Relaxed structures from a DFT study of a neutral Se atom on Ge's site in clean Ge(001)-2×1, strained by −3.0% in its plane

They can include metastable forms and reference structures, such as a clean host or a free molecule. Learned potentials proposed many of the starting structures, and made any amorphous part.

A slab (Ge111H16Se), relaxed in r2SCAN+rVV10 with the first 32 atoms held:
128
Lattice="10.975 0 0 0 10.975 0 0 0 32.5" pbc="T T F"
H 3.304 0.56 6
H 8.791 0.56 6
H 4.928 2.184 6
H 10.415 2.184 6
H 0.56 3.304 6
H 6.047 3.304 6
H 2.184 4.928 6
H 7.671 4.928 6
H 3.304 6.047 6
H 8.791 6.047 6
H 4.928 7.671 6
H 10.415 7.671 6
H 0.56 8.791 6
H 6.047 8.791 6
H 2.184 10.415 6
H 7.671 10.415 6
Ge 4.116 1.372 7.026
Ge 9.603 1.372 7.026
Ge 1.372 4.116 7.026
Ge 6.859 4.116 7.026
Ge 4.116 6.859 7.026
Ge 9.603 6.859 7.026
Ge 1.372 9.603 7.026
Ge 6.859 9.603 7.026
Ge 0 0 8.47
Ge 5.487 0 8.47
Ge 2.744 2.744 8.47
Ge 8.231 2.744 8.47
Ge 0 5.487 8.47
Ge 5.487 5.487 8.47
Ge 2.744 8.231 8.47
Ge 8.231 8.231 8.47
Ge 1.372 1.372 9.903
Ge 6.86 1.372 9.911
Ge 4.116 4.116 9.91
Ge 9.603 4.116 9.905
Ge 1.372 6.86 9.911
Ge 6.859 6.859 9.903
Ge 4.116 9.603 9.905
Ge 9.603 9.603 9.91
Ge 2.743 0.001 11.342
Ge 0.001 2.743 11.342
Ge 8.231 5.488 11.343
Ge 5.488 8.231 11.343
Ge 8.233 0 11.355
Ge 5.488 2.745 11.354
Ge 2.745 5.488 11.354
Ge 0 8.233 11.355
Ge 4.109 1.37 12.79
Ge 9.61 1.376 12.792
Ge 1.37 4.109 12.79
Ge 6.866 4.119 12.793
Ge 4.119 6.866 12.793
Ge 9.597 6.857 12.79
Ge 1.376 9.611 12.792
Ge 6.857 9.596 12.791
Ge 0.01 0.01 14.24
Ge 2.737 2.737 14.238
Ge 8.242 2.748 14.237
Ge 5.497 5.497 14.232
Ge 10.968 5.479 14.226
Ge 2.748 8.242 14.237
Ge 8.23 8.229 14.24
Ge 5.479 10.967 14.226
Ge 1.374 1.374 15.707
Ge 6.86 1.363 15.651
Ge 4.119 4.12 15.657
Ge 9.613 4.113 15.695
Ge 1.362 6.861 15.652
Ge 6.861 6.861 15.697
Ge 4.113 9.614 15.696
Ge 9.607 9.608 15.669
Ge 8.235 0.006 17.105
Ge 5.49 2.739 17.084
Ge 2.74 5.492 17.084
Ge 8.24 5.488 17.141
Ge 0.006 8.237 17.106
Ge 5.488 8.24 17.141
Ge 2.749 0.006 17.162
Ge 0.006 2.75 17.161
Ge 6.872 4.072 18.55
Ge 4.145 1.405 18.573
Ge 9.581 1.364 18.578
Ge 1.405 4.146 18.571
Ge 4.075 6.87 18.552
Ge 9.635 6.861 18.574
Ge 1.366 9.58 18.581
Ge 6.859 9.636 18.575
Ge 5.414 5.41 19.924
Ge 5.526 0.055 20.029
Ge 8.201 2.714 20.049
Ge 2.801 2.803 20.019
Ge 0.056 5.529 20.025
Ge 8.321 8.321 19.998
Ge 10.944 10.945 20
Ge 2.718 8.201 20.052
Ge 1.377 1.386 21.361
Ge 9.626 4.128 21.374
Se 6.844 6.857 21.379
Ge 4.123 9.631 21.383
Ge 6.859 1.376 21.582
Ge 4.146 4.146 21.579
Ge 1.376 6.86 21.581
Ge 9.631 9.633 21.601
Ge 2.777 0.059 22.799
Ge 0.05 2.788 22.798
Ge 8.425 5.464 22.977
Ge 5.451 8.448 23.007
Ge 8.277 0.054 23.063
Ge 5.512 2.775 23.054
Ge 2.776 5.516 23.054
Ge 0.053 8.28 23.061
Ge 4.01 1.416 24.401
Ge 9.605 1.586 24.418
Ge 1.423 4.009 24.401
Ge 1.581 9.608 24.42
Ge 7.007 4.107 24.454
Ge 4.093 7.013 24.469
Ge 9.543 7.008 24.503
Ge 7.014 9.55 24.521
Ge 0.744 0.748 25.208
Ge 6.237 6.245 25.238
Ge 10.362 4.909 25.35
Ge 4.916 10.366 25.372
Ge 2.416 2.413 26.052
Ge 8.657 3.184 26.09
Ge 3.173 8.667 26.102
Ge 7.912 7.903 26.158

A slab (Ge111H16Se), relaxed in r2SCAN+rVV10 with the first 32 atoms held:
128
Lattice="10.975 0 0 0 10.975 0 0 0 32.5" pbc="T T F"
H 3.304 0.56 6
H 8.791 0.56 6
H 4.928 2.184 6
H 10.415 2.184 6
H 0.56 3.304 6
H 6.047 3.304 6
H 2.184 4.928 6
H 7.671 4.928 6
H 3.304 6.047 6
H 8.791 6.047 6
H 4.928 7.671 6
H 10.415 7.671 6
H 0.56 8.791 6
H 6.047 8.791 6
H 2.184 10.415 6
H 7.671 10.415 6
Ge 4.116 1.372 7.026
Ge 9.603 1.372 7.026
Ge 1.372 4.116 7.026
Ge 6.859 4.116 7.026
Ge 4.116 6.859 7.026
Ge 9.603 6.859 7.026
Ge 1.372 9.603 7.026
Ge 6.859 9.603 7.026
Ge 0 0 8.47
Ge 5.487 0 8.47
Ge 2.744 2.744 8.47
Ge 8.231 2.744 8.47
Ge 0 5.487 8.47
Ge 5.487 5.487 8.47
Ge 2.744 8.231 8.47
Ge 8.231 8.231 8.47
Ge 1.372 1.372 9.903
Ge 6.859 1.372 9.91
Ge 4.116 4.116 9.91
Ge 9.603 4.115 9.905
Ge 1.372 6.859 9.91
Ge 6.859 6.859 9.904
Ge 4.115 9.603 9.905
Ge 9.603 9.603 9.91
Ge 2.743 0.001 11.342
Ge 0.001 2.743 11.342
Ge 8.231 5.487 11.343
Ge 5.487 8.231 11.343
Ge 8.233 0 11.354
Ge 5.488 2.745 11.354
Ge 2.745 5.488 11.354
Ge 0 8.233 11.354
Ge 4.109 1.37 12.79
Ge 9.61 1.376 12.792
Ge 1.37 4.109 12.79
Ge 6.865 4.119 12.792
Ge 4.118 6.865 12.793
Ge 9.598 6.856 12.79
Ge 1.376 9.61 12.792
Ge 6.856 9.598 12.79
Ge 0.009 0.009 14.239
Ge 2.735 2.735 14.238
Ge 8.242 2.749 14.237
Ge 5.494 5.494 14.232
Ge 10.97 5.48 14.228
Ge 2.749 8.242 14.236
Ge 8.227 8.227 14.237
Ge 5.48 10.97 14.228
Ge 1.372 1.372 15.707
Ge 6.86 1.367 15.655
Ge 4.117 4.117 15.658
Ge 9.614 4.113 15.695
Ge 1.367 6.86 15.655
Ge 6.86 6.86 15.695
Ge 4.113 9.614 15.695
Ge 9.605 9.605 15.664
Ge 8.237 0.005 17.101
Ge 5.487 2.739 17.09
Ge 2.74 5.487 17.089
Ge 8.239 5.489 17.139
Ge 0.005 8.237 17.101
Ge 5.489 8.239 17.139
Ge 2.749 0.004 17.161
Ge 0.004 2.749 17.16
Ge 4.142 1.401 18.577
Ge 9.579 1.362 18.576
Ge 1.401 4.142 18.575
Ge 6.875 4.073 18.553
Ge 4.073 6.874 18.553
Ge 9.638 6.858 18.57
Ge 1.362 9.579 18.577
Ge 6.858 9.638 18.57
Ge 5.403 5.403 19.93
Ge 5.523 0.047 20.032
Ge 8.195 2.704 20.048
Ge 2.794 2.795 20.022
Ge 0.048 5.523 20.031
Ge 2.705 8.195 20.048
Ge 8.327 8.327 19.989
Ge 10.944 10.944 19.997
Ge 1.374 1.376 21.368
Ge 9.617 4.118 21.374
Se 6.847 6.849 21.353
Ge 4.118 9.615 21.376
Ge 6.855 1.369 21.585
Ge 4.136 4.138 21.587
Ge 1.369 6.856 21.584
Ge 9.633 9.634 21.603
Ge 2.781 0.049 22.801
Ge 0.047 2.781 22.802
Ge 8.401 5.457 22.97
Ge 5.453 8.401 22.979
Ge 8.274 0.048 23.066
Ge 5.505 2.765 23.058
Ge 2.764 5.506 23.059
Ge 0.047 8.275 23.066
Ge 4.008 1.402 24.406
Ge 9.598 1.584 24.421
Ge 1.401 4.008 24.407
Ge 1.58 9.604 24.419
Ge 7.002 4.088 24.461
Ge 4.078 7.004 24.469
Ge 9.544 6.975 24.492
Ge 6.975 9.546 24.495
Ge 0.746 0.751 25.208
Ge 6.235 6.242 25.214
Ge 10.41 4.947 25.482
Ge 4.944 10.41 25.481
Ge 2.416 2.416 26.043
Ge 8.656 3.18 26.088
Ge 7.902 7.901 26.115
Ge 3.171 8.662 26.092

A slab (Ge111H16Se), relaxed in r2SCAN+rVV10 with the first 32 atoms held:
128
Lattice="10.975 0 0 0 10.975 0 0 0 32.5" pbc="T T F"
H 3.304 0.56 6
H 8.791 0.56 6
H 4.928 2.184 6
H 10.415 2.184 6
H 0.56 3.304 6
H 6.047 3.304 6
H 2.184 4.928 6
H 7.671 4.928 6
H 3.304 6.047 6
H 8.791 6.047 6
H 4.928 7.671 6
H 10.415 7.671 6
H 0.56 8.791 6
H 6.047 8.791 6
H 2.184 10.415 6
H 7.671 10.415 6
Ge 4.116 1.372 7.026
Ge 9.603 1.372 7.026
Ge 1.372 4.116 7.026
Ge 6.859 4.116 7.026
Ge 4.116 6.859 7.026
Ge 9.603 6.859 7.026
Ge 1.372 9.603 7.026
Ge 6.859 9.603 7.026
Ge 0 0 8.47
Ge 5.487 0 8.47
Ge 2.744 2.744 8.47
Ge 8.231 2.744 8.47
Ge 0 5.487 8.47
Ge 5.487 5.487 8.47
Ge 2.744 8.231 8.47
Ge 8.231 8.231 8.47
Ge 1.372 1.372 9.903
Ge 6.859 1.372 9.911
Ge 4.115 4.115 9.91
Ge 9.603 4.115 9.905
Ge 1.372 6.859 9.911
Ge 6.86 6.86 9.903
Ge 4.115 9.603 9.905
Ge 9.603 9.603 9.91
Ge 2.742 0.001 11.342
Ge 0.001 2.742 11.342
Ge 8.231 5.488 11.343
Ge 5.488 8.231 11.343
Ge 5.486 2.743 11.355
Ge 2.743 5.486 11.355
Ge 10.974 8.231 11.354
Ge 8.231 10.974 11.354
Ge 4.108 1.368 12.792
Ge 9.609 1.374 12.79
Ge 1.368 4.108 12.792
Ge 6.862 4.122 12.791
Ge 4.122 6.862 12.791
Ge 9.6 6.852 12.793
Ge 1.374 9.61 12.79
Ge 6.852 9.6 12.793
Ge 0.006 0.006 14.238
Ge 2.733 2.734 14.24
Ge 8.239 2.751 14.226
Ge 5.489 5.489 14.24
Ge 10.97 5.477 14.237
Ge 2.751 8.24 14.226
Ge 8.222 8.222 14.232
Ge 5.476 10.97 14.237
Ge 1.37 1.37 15.707
Ge 6.858 1.381 15.652
Ge 4.111 4.111 15.669
Ge 9.606 4.105 15.696
Ge 1.381 6.859 15.651
Ge 6.857 6.857 15.697
Ge 4.105 9.606 15.696
Ge 9.599 9.599 15.657
Ge 8.227 0.004 17.084
Ge 5.482 2.737 17.106
Ge 2.737 5.483 17.105
Ge 8.231 5.479 17.141
Ge 0.004 8.228 17.084
Ge 5.479 8.231 17.141
Ge 10.969 2.738 17.161
Ge 2.738 10.969 17.161
Ge 9.573 1.339 18.571
Ge 4.138 1.378 18.581
Ge 1.379 4.138 18.579
Ge 6.858 4.083 18.574
Ge 9.646 6.847 18.55
Ge 4.083 6.859 18.575
Ge 1.339 9.573 18.572
Ge 6.848 9.644 18.551
Ge 8.307 8.305 19.924
Ge 8.19 2.688 20.026
Ge 2.774 2.775 20
Ge 5.397 5.398 19.998
Ge 0.028 5.517 20.049
Ge 2.688 8.191 20.028
Ge 10.916 10.917 20.019
Ge 5.518 0.026 20.051
Ge 1.359 1.365 21.361
Ge 9.591 4.092 21.376
Se 6.864 6.872 21.379
Ge 4.088 9.595 21.38
Ge 6.859 1.368 21.581
Ge 4.086 4.087 21.601
Ge 1.367 6.859 21.581
Ge 9.573 9.573 21.579
Ge 10.933 2.692 22.799
Ge 2.687 10.94 22.798
Ge 8.256 5.29 22.983
Ge 5.273 8.265 23.001
Ge 5.44 2.69 23.061
Ge 2.69 5.44 23.063
Ge 10.943 8.206 23.054
Ge 8.204 10.943 23.054
Ge 4.112 1.161 24.419
Ge 9.71 1.322 24.402
Ge 1.159 4.112 24.419
Ge 1.326 9.709 24.4
Ge 6.711 4.174 24.507
Ge 4.17 6.704 24.518
Ge 9.617 6.709 24.458
Ge 6.707 9.621 24.464
Ge 1.998 1.999 25.21
Ge 7.476 7.478 25.238
Ge 8.809 3.355 25.357
Ge 3.355 8.805 25.363
Ge 0.331 0.329 26.052
Ge 10.539 5.058 26.094
Ge 5.055 10.542 26.098
Ge 5.814 5.807 26.158

A slab (Ge111H16Se), relaxed in r2SCAN+rVV10 with the first 32 atoms held:
128
Lattice="10.975 0 0 0 10.975 0 0 0 32.5" pbc="T T F"
H 3.304 0.56 6
H 8.791 0.56 6
H 4.928 2.184 6
H 10.415 2.184 6
H 0.56 3.304 6
H 6.047 3.304 6
H 2.184 4.928 6
H 7.671 4.928 6
H 3.304 6.047 6
H 8.791 6.047 6
H 4.928 7.671 6
H 10.415 7.671 6
H 0.56 8.791 6
H 6.047 8.791 6
H 2.184 10.415 6
H 7.671 10.415 6
Ge 4.116 1.372 7.026
Ge 9.603 1.372 7.026
Ge 1.372 4.116 7.026
Ge 6.859 4.116 7.026
Ge 4.116 6.859 7.026
Ge 9.603 6.859 7.026
Ge 1.372 9.603 7.026
Ge 6.859 9.603 7.026
Ge 0 0 8.47
Ge 5.487 0 8.47
Ge 2.744 2.744 8.47
Ge 8.231 2.744 8.47
Ge 0 5.487 8.47
Ge 5.487 5.487 8.47
Ge 2.744 8.231 8.47
Ge 8.231 8.231 8.47
Ge 1.372 1.372 9.903
Ge 6.859 1.372 9.91
Ge 4.115 4.115 9.91
Ge 9.603 4.115 9.905
Ge 1.372 6.859 9.91
Ge 6.86 6.86 9.905
Ge 4.115 9.603 9.905
Ge 9.603 9.603 9.91
Ge 2.743 0.001 11.342
Ge 0.001 2.743 11.343
Ge 8.231 5.487 11.343
Ge 5.487 8.231 11.343
Ge 8.231 -0.001 11.354
Ge 5.486 2.743 11.354
Ge 2.743 5.486 11.354
Ge -0.001 8.231 11.354
Ge 4.109 1.368 12.792
Ge 9.609 1.374 12.79
Ge 1.368 4.109 12.792
Ge 6.862 4.12 12.79
Ge 4.12 6.862 12.791
Ge 9.6 6.853 12.792
Ge 1.374 9.61 12.79
Ge 6.853 9.6 12.792
Ge 0.008 0.008 14.238
Ge 2.734 2.734 14.239
Ge 8.239 2.749 14.228
Ge 5.491 5.491 14.237
Ge 10.969 5.477 14.237
Ge 2.749 8.239 14.228
Ge 8.224 8.224 14.232
Ge 5.477 10.969 14.237
Ge 1.371 1.371 15.707
Ge 6.859 1.377 15.656
Ge 4.113 4.113 15.664
Ge 9.605 4.105 15.695
Ge 1.377 6.859 15.655
Ge 6.859 6.859 15.695
Ge 4.104 9.606 15.695
Ge 9.601 9.601 15.658
Ge 8.231 0.003 17.09
Ge 5.481 2.738 17.101
Ge 2.739 5.482 17.1
Ge 8.23 5.48 17.139
Ge 0.004 8.232 17.089
Ge 5.48 8.23 17.139
Ge 10.97 2.739 17.16
Ge 2.739 10.97 17.16
Ge 9.576 1.343 18.575
Ge 4.139 1.381 18.577
Ge 1.382 4.14 18.576
Ge 6.861 4.081 18.57
Ge 9.646 6.844 18.553
Ge 4.08 6.861 18.57
Ge 1.343 9.577 18.576
Ge 6.844 9.645 18.554
Ge 8.317 8.316 19.931
Ge 5.525 0.04 20.049
Ge 8.197 2.697 20.03
Ge 2.775 2.776 19.998
Ge 5.392 5.392 19.989
Ge 0.041 5.525 20.047
Ge 2.698 8.197 20.031
Ge 10.925 10.926 20.022
Ge 1.367 1.37 21.369
Ge 9.602 4.105 21.373
Se 6.868 6.872 21.354
Ge 4.103 9.603 21.376
Ge 6.865 1.377 21.584
Ge 4.086 4.086 21.604
Ge 1.377 6.865 21.584
Ge 9.582 9.583 21.587
Ge 10.938 2.7 22.803
Ge 2.697 10.941 22.802
Ge 8.267 5.328 22.968
Ge 5.319 8.27 22.979
Ge 5.448 2.699 23.066
Ge 2.697 5.448 23.066
Ge 10.958 8.216 23.057
Ge 8.216 10.958 23.058
Ge 4.116 1.168 24.42
Ge 9.715 1.342 24.408
Ge 1.163 4.121 24.421
Ge 1.342 9.716 24.407
Ge 6.749 4.18 24.489
Ge 4.178 6.743 24.495
Ge 9.637 6.723 24.463
Ge 6.722 9.64 24.467
Ge 1.995 1.999 25.214
Ge 7.484 7.486 25.22
Ge 8.782 3.316 25.472
Ge 3.315 8.78 25.47
Ge 0.33 0.33 26.047
Ge 10.547 5.069 26.091
Ge 5.823 5.818 26.115
Ge 5.062 10.549 26.088

A slab (Ge111H16Se), relaxed in r2SCAN+rVV10 with the first 32 atoms held:
128
Lattice="10.975 0 0 0 10.975 0 0 0 32.5" pbc="T T F"
H 3.304 0.56 6
H 8.791 0.56 6
H 4.928 2.184 6
H 10.415 2.184 6
H 0.56 3.304 6
H 6.047 3.304 6
H 2.184 4.928 6
H 7.671 4.928 6
H 3.304 6.047 6
H 8.791 6.047 6
H 4.928 7.671 6
H 10.415 7.671 6
H 0.56 8.791 6
H 6.047 8.791 6
H 2.184 10.415 6
H 7.671 10.415 6
Ge 4.116 1.372 7.026
Ge 9.603 1.372 7.026
Ge 1.372 4.116 7.026
Ge 6.859 4.116 7.026
Ge 4.116 6.859 7.026
Ge 9.603 6.859 7.026
Ge 1.372 9.603 7.026
Ge 6.859 9.603 7.026
Ge 0 0 8.47
Ge 5.487 0 8.47
Ge 2.744 2.744 8.47
Ge 8.231 2.744 8.47
Ge 0 5.487 8.47
Ge 5.487 5.487 8.47
Ge 2.744 8.231 8.47
Ge 8.231 8.231 8.47
Ge 1.371 1.373 9.904
Ge 6.859 1.372 9.91
Ge 4.116 4.117 9.909
Ge 9.604 4.115 9.904
Ge 1.372 6.86 9.91
Ge 6.859 6.859 9.904
Ge 4.117 9.602 9.906
Ge 9.602 9.604 9.909
Ge 2.743 0.002 11.341
Ge 0 2.743 11.345
Ge 8.232 5.487 11.341
Ge 5.489 8.229 11.347
Ge 8.231 0 11.355
Ge 5.486 2.744 11.352
Ge 2.745 5.488 11.354
Ge 0 8.234 11.352
Ge 4.109 1.369 12.789
Ge 9.607 1.376 12.794
Ge 1.371 4.11 12.792
Ge 6.864 4.12 12.787
Ge 4.119 6.862 12.796
Ge 9.6 6.856 12.787
Ge 1.373 9.612 12.789
Ge 6.858 9.597 12.794
Ge 0.006 0.007 14.24
Ge 2.734 2.732 14.239
Ge 8.236 2.753 14.234
Ge 5.493 5.485 14.235
Ge 10.973 5.486 14.228
Ge 2.751 8.249 14.231
Ge 8.231 8.222 14.238
Ge 5.478 10.969 14.229
Ge 1.37 1.369 15.707
Ge 6.855 1.37 15.654
Ge 4.121 4.102 15.665
Ge 9.61 4.12 15.686
Ge 1.374 6.87 15.651
Ge 6.853 6.86 15.692
Ge 4.107 9.62 15.7
Ge 9.608 9.599 15.668
Ge 8.227 -0.001 17.092
Ge 5.474 2.712 17.112
Ge 10.97 2.75 17.147
Ge 2.751 5.495 17.077
Ge 8.234 5.489 17.132
Ge 0.025 8.247 17.109
Ge 5.482 8.24 17.137
Ge 2.743 0.008 17.174
Ge 1.404 4.145 18.542
Ge 6.88 4.056 18.542
Ge 9.643 6.863 18.549
Ge 9.581 1.349 18.557
Ge 4.134 1.373 18.625
Ge 4.082 6.867 18.558
Ge 1.379 9.582 18.611
Ge 6.841 9.646 18.565
Ge 5.428 5.395 19.926
Ge 8.181 2.664 20.027
Ge 2.781 2.827 20.021
Ge 0.053 5.519 19.995
Ge 8.329 8.337 19.952
Ge 10.945 10.969 20.009
Ge 2.73 8.183 20.08
Ge 5.494 10.96 20.093
Ge 9.597 4.117 21.305
Se 6.785 6.941 21.293
Ge 1.368 1.419 21.381
Ge 4.12 9.547 21.506
Ge 6.812 1.376 21.588
Ge 4.12 4.172 21.589
Ge 1.333 6.863 21.57
Ge 9.597 9.665 21.586
Ge 8.263 5.509 22.736
Ge 2.754 0.065 22.81
Ge 10.946 2.794 22.814
Ge 0.001 8.291 23.025
Ge 8.195 0.031 23.078
Ge 5.422 2.745 23.053
Ge 2.738 5.555 23.071
Ge 5.331 8.422 23.332
Ge 6.844 4.289 24.268
Ge 9.437 6.956 24.339
Ge 4.048 1.292 24.443
Ge 9.467 1.627 24.426
Ge 1.461 3.964 24.424
Ge 1.455 9.689 24.39
Ge 6.957 9.61 24.649
Ge 3.756 7.031 24.763
Ge 10.293 4.829 25.129
Ge 0.634 0.835 25.217
Ge 6.038 6.392 25.179
Ge 8.472 3.341 25.936
Ge 5.044 10.528 25.875
Ge 2.429 2.365 26.057
Ge 7.903 7.831 26.128
Ge 2.976 8.859 26.205

A slab (Ge111H16Se), relaxed in r2SCAN+rVV10 with the first 32 atoms held:
128
Lattice="10.975 0 0 0 10.975 0 0 0 32.5" pbc="T T F"
H 3.304 0.56 6
H 8.791 0.56 6
H 4.928 2.184 6
H 10.415 2.184 6
H 0.56 3.304 6
H 6.047 3.304 6
H 2.184 4.928 6
H 7.671 4.928 6
H 3.304 6.047 6
H 8.791 6.047 6
H 4.928 7.671 6
H 10.415 7.671 6
H 0.56 8.791 6
H 6.047 8.791 6
H 2.184 10.415 6
H 7.671 10.415 6
Ge 4.116 1.372 7.026
Ge 9.603 1.372 7.026
Ge 1.372 4.116 7.026
Ge 6.859 4.116 7.026
Ge 4.116 6.859 7.026
Ge 9.603 6.859 7.026
Ge 1.372 9.603 7.026
Ge 6.859 9.603 7.026
Ge 0 0 8.47
Ge 5.487 0 8.47
Ge 2.744 2.744 8.47
Ge 8.231 2.744 8.47
Ge 0 5.487 8.47
Ge 5.487 5.487 8.47
Ge 2.744 8.231 8.47
Ge 8.231 8.231 8.47
Ge 1.373 1.37 9.905
Ge 6.86 1.372 9.91
Ge 4.118 4.114 9.91
Ge 9.602 4.116 9.904
Ge 1.371 6.86 9.912
Ge 6.858 6.86 9.904
Ge 4.113 9.605 9.905
Ge 9.605 9.601 9.911
Ge 10.974 2.742 11.339
Ge 8.232 5.49 11.344
Ge 5.485 8.233 11.341
Ge 2.742 10.974 11.349
Ge 8.233 0.001 11.352
Ge 5.484 2.739 11.358
Ge 2.747 5.488 11.351
Ge 0 8.23 11.361
Ge 4.11 1.364 12.803
Ge 9.616 1.369 12.792
Ge 1.369 4.109 12.78
Ge 6.864 4.12 12.788
Ge 4.115 6.87 12.792
Ge 9.597 6.854 12.8
Ge 1.375 9.607 12.802
Ge 6.853 9.602 12.785
Ge 2.724 2.731 14.237
Ge 8.241 2.748 14.225
Ge 0.004 5.479 14.233
Ge 5.496 5.499 14.228
Ge 2.749 8.237 14.247
Ge 8.226 8.236 14.235
Ge 5.476 10.958 14.246
Ge 0.01 0.007 14.252
Ge 4.088 4.143 15.644
Ge 1.375 1.37 15.724
Ge 6.883 1.357 15.655
Ge 9.632 4.083 15.687
Ge 1.367 6.859 15.672
Ge 6.839 6.883 15.694
Ge 4.112 9.597 15.721
Ge 9.6 9.604 15.675
Ge 5.398 2.67 17.019
Ge 2.728 5.482 17.117
Ge 8.32 5.563 17.066
Ge 10.964 8.224 17.109
Ge 8.225 10.965 17.123
Ge 0.001 2.734 17.187
Ge 5.483 8.229 17.184
Ge 2.747 10.971 17.178
Ge 9.576 1.338 18.599
Ge 4.14 1.382 18.62
Ge 1.387 4.133 18.601
Se 6.832 4.09 18.583
Ge 4.09 6.823 18.59
Ge 9.635 6.877 18.62
Ge 1.341 9.576 18.6
Ge 6.874 9.621 18.6
Ge 2.753 2.756 20.041
Ge 2.72 8.198 20.046
Ge 8.247 8.253 20.039
Ge 5.533 0.028 20.065
Ge 0.053 5.523 20.066
Ge 10.92 10.919 20.072
Ge 8.282 2.656 20.165
Ge 5.36 5.494 20.172
Ge 1.363 1.352 21.413
Ge 6.885 6.85 21.436
Ge 4.119 9.594 21.41
Ge 9.634 4.144 21.458
Ge 6.845 1.361 21.633
Ge 4.06 4.048 21.638
Ge 1.389 6.874 21.6
Ge 9.574 9.571 21.602
Ge 5.482 8.219 22.845
Ge 2.743 10.959 22.833
Ge 0.014 2.718 22.866
Ge 8.229 5.473 22.882
Ge 5.475 2.725 23.12
Ge 2.721 5.481 23.095
Ge 10.965 8.217 23.084
Ge 8.225 10.954 23.095
Ge 4.258 6.807 24.447
Ge 1.323 9.745 24.437
Ge 4.112 1.211 24.456
Ge 9.744 1.318 24.457
Ge 1.206 4.163 24.489
Ge 6.818 4.244 24.472
Ge 9.634 6.712 24.472
Ge 6.695 9.641 24.473
Ge 2.034 2.066 25.312
Ge 8.913 3.409 25.309
Ge 7.531 7.544 25.292
Ge 3.419 8.907 25.265
Ge 0.37 0.356 26.118
Ge 10.569 5.103 26.145
Ge 5.86 5.862 26.117
Ge 5.072 10.585 26.121

A slab (Ge111H16Se, net moment 1 μB), relaxed in r2SCAN+rVV10 with the first 32 atoms held:
128
Lattice="10.975 0 0 0 10.975 0 0 0 32.5" pbc="T T F"
H 3.304 0.56 6
H 8.791 0.56 6
H 4.928 2.184 6
H 10.415 2.184 6
H 0.56 3.304 6
H 6.047 3.304 6
H 2.184 4.928 6
H 7.671 4.928 6
H 3.304 6.047 6
H 8.791 6.047 6
H 4.928 7.671 6
H 10.415 7.671 6
H 0.56 8.791 6
H 6.047 8.791 6
H 2.184 10.415 6
H 7.671 10.415 6
Ge 4.116 1.372 7.026
Ge 9.603 1.372 7.026
Ge 1.372 4.116 7.026
Ge 6.859 4.116 7.026
Ge 4.116 6.859 7.026
Ge 9.603 6.859 7.026
Ge 1.372 9.603 7.026
Ge 6.859 9.603 7.026
Ge 0 0 8.47
Ge 5.487 0 8.47
Ge 2.744 2.744 8.47
Ge 8.231 2.744 8.47
Ge 0 5.487 8.47
Ge 5.487 5.487 8.47
Ge 2.744 8.231 8.47
Ge 8.231 8.231 8.47
Ge 1.374 1.369 9.907
Ge 6.858 1.374 9.91
Ge 4.115 4.115 9.909
Ge 9.602 4.116 9.905
Ge 1.371 6.861 9.912
Ge 6.857 6.861 9.906
Ge 4.113 9.606 9.905
Ge 9.602 9.604 9.911
Ge 10.973 2.741 11.339
Ge 8.231 5.49 11.343
Ge 5.484 8.235 11.342
Ge 2.742 -0.001 11.35
Ge 8.231 0 11.352
Ge 5.482 2.74 11.357
Ge 2.745 5.489 11.351
Ge 10.973 8.231 11.359
Ge 4.108 1.366 12.803
Ge 9.613 1.368 12.791
Ge 1.368 4.11 12.783
Ge 6.862 4.119 12.788
Ge 4.113 6.871 12.792
Ge 9.596 6.854 12.799
Ge 1.373 9.607 12.801
Ge 6.85 9.606 12.79
Ge 2.72 2.728 14.238
Ge 8.242 2.748 14.221
Ge 0.002 5.484 14.233
Ge 5.493 5.499 14.225
Ge 2.745 8.236 14.246
Ge 8.221 8.234 14.235
Ge 5.472 10.963 14.25
Ge 0.007 0.006 14.251
Ge 4.086 4.144 15.643
Ge 1.37 1.368 15.724
Ge 6.888 1.357 15.657
Ge 9.628 4.084 15.684
Ge 1.367 6.859 15.675
Ge 6.831 6.882 15.693
Ge 4.105 9.6 15.72
Ge 9.596 9.601 15.674
Ge 5.396 2.668 17.019
Ge 2.725 5.479 17.118
Ge 8.312 5.557 17.067
Ge 10.959 8.22 17.11
Ge 8.225 10.962 17.125
Ge 10.971 2.737 17.186
Ge 5.478 8.231 17.184
Ge 2.738 10.97 17.18
Ge 9.577 1.335 18.596
Ge 4.132 1.381 18.623
Ge 1.384 4.131 18.601
Se 6.827 4.089 18.577
Ge 4.085 6.824 18.587
Ge 9.626 6.875 18.624
Ge 1.334 9.574 18.602
Ge 6.868 9.622 18.601
Ge 2.745 2.755 20.044
Ge 2.71 8.192 20.045
Ge 8.24 8.251 20.041
Ge 5.526 0.024 20.066
Ge 0.046 5.518 20.065
Ge 10.915 10.917 20.074
Ge 8.279 2.646 20.161
Ge 5.352 5.496 20.169
Ge 1.359 1.349 21.416
Ge 6.88 6.848 21.437
Ge 4.109 9.588 21.408
Ge 9.627 4.136 21.457
Ge 6.838 1.358 21.633
Ge 4.055 4.049 21.637
Ge 1.381 6.869 21.6
Ge 9.567 9.569 21.603
Ge 5.471 8.212 22.843
Ge 2.737 10.954 22.832
Ge 0.005 2.712 22.869
Ge 8.222 5.467 22.879
Ge 5.468 2.724 23.118
Ge 2.708 5.475 23.097
Ge 10.959 8.214 23.083
Ge 8.217 10.95 23.097
Ge 4.104 1.208 24.45
Ge 4.244 6.804 24.449
Ge 1.314 9.743 24.436
Ge 9.734 1.315 24.461
Ge 1.2 4.152 24.489
Ge 6.814 4.238 24.47
Ge 9.63 6.705 24.47
Ge 6.684 9.633 24.468
Ge 2.031 2.061 25.328
Ge 8.905 3.404 25.317
Ge 7.523 7.536 25.283
Ge 3.407 8.903 25.267
Ge 0.36 0.35 26.121
Ge 10.566 5.099 26.143
Ge 5.851 5.855 26.11
Ge 5.063 10.581 26.114
